At the SevenNet-l3i5 (machine-learned potential) level, GaSc2YO [P4/mmm] shows an average volume per atom of 18.5 A^3/atom. According to GGA-PBEsol, Ca2PdNiZn [Imm2] (+3% biaxial strain in the (001) plane, other dimensions held) (remark: without LO-TO splitting) has a highest optical phonon frequency at Γ of 196 cm-1.